Simulation summary

LAK with a full core hole on r²SCAN geometries gives an O atom (of a hydroxyl; neighbours Zn at 2.21 Å (which has 4 O), In at 2.26 Å (6 O), In at 2.43 Å (6 O); H at 0.973 Å; 0.97 Å from the defect) at interstitial H (charge +1; as a hydroxyl; nearest metals Zn at 2.6 Å, In at 2.6 Å, In at 2.7 Å, Ga at 3.3 Å and Ga at 3.6 Å) in low-density amorphous InGaZnO4 (4.75 g/cm³) (remark: such values missed their lab check; a learned potential made the glass; includes a lasting rearrangement of the glass) an O K-edge XAS onset shift vs. the same atom in the defect-free structure of 2.58 eV and an O K-edge absorption centroid shift relative to the same atom without the defect of 0.63 eV.